## Hf2PbC (P63/mmc)
HSE12s results
electronic density of states near the Fermi level (within about 0.2 eV): 0.326 states/eV per atom

## ZrRuFeSn (F-43m), (110) surface, 11.1 Å film
r2SCAN results
remark: doubtful
E_surf: 1.69 J/m^2

## LaIrAl (P-62m, hexagonal)
rSCAN results
electronic density of states near the Fermi level (within about 0.4 eV): 0.664 states/eV per atom

## Fe4CoGa2 (R-3m, rhombohedral)
PET-OMat-S (machine-learned potential) results
remark: without LO-TO splitting
highest phonon wavenumber at q = 0 (without LO–TO splitting): 268 cm⁻¹

## Cd2Zn5S6Se (R3m, rhombohedral), neutral selenium on the zinc site (site 1 of 5), 42-atom cell, chemical potentials of the pure elements
r2SCAN results
formation energy: 3.82 eV

## RbCaVI5Cl (P1, triclinic)
r2SCAN results
avg. NN distance (I): 2.805 angstrom

## Ti2Co2Al (100) surface (P4/mbm, tetragonal), film 13.5 angstroms in thickness
r2SCAN results
mean distance to the closest neighbouring atom: 2.436 angstrom
slab thickness between the outermost nuclei: 12.37 angstrom
shortest interatomic contact: 2.336 angstrom

## In2Al5GaTe3SeS4 (Cm, monoclinic)
rVV10 results
conduction-band effective mass: 0.19 m_0

## La3BiIn4O12 (Pm, monoclinic)
PBEsol results
harmonic average of the effective mass of holes over crystal directions: 2.603 m_0
ΔH_mix relative to LaInO3 (Pnma) and BiInO3 (Pnma): 1.654 meV/atom

## Cu3Sn (P63/mmc, hexagonal), hafnium substitutional on copper, 1 out of 18
r2SCAN results
a: 5.587 angstrom
lattice constant c: 4.329 angstrom
doped-site bond distance d_avg, averaged over the 12 nearest neighbours: 2.801 angstrom
atomic volume change ΔΩ/Ω0: 4.059 %

## CaNi2In2 (100) surface (I4/mmm, tetragonal), film 8.6 angstroms in thickness
r2SCAN results
vacuum work function: 3.97 eV

## Rb2NiCl5 (I4mm, tetragonal)
PET-OMat-S (machine-learned potential) results
enthalpy of formation: -1.45 eV per atom

## Ir4Co5 (110) surface (I4/mmm, tetragonal), film 11.0 angstroms in thickness
HSE06 results
magnetic moment per atom: 1.42 μB per atom

## CdHgSeTe (R3m), (11-20) surface, 8.9 Å film
r2SCAN results
mean distance to the closest neighbouring atom: 2.652 angstrom
slab thickness between the outermost nuclei: 7.493 angstrom
shortest interatomic contact: 2.595 angstrom

## Ca2Zn3Ge (Pmc21, orthorhombic)
PBEsol results
bulk modulus B0: 56 GPa

## copper indium telluride (I-42d, tetragonal), silicon substitutional on indium, 1 out of 8
HSE06 results
calculated largest energy gap near the Fermi level: 0.580 eV
calculated HOMO-LUMO gap: 0.000 eV
experiment: undoped CuInTe2 (chalcopyrite, I-42d): band gap 0.95 eV (298 K)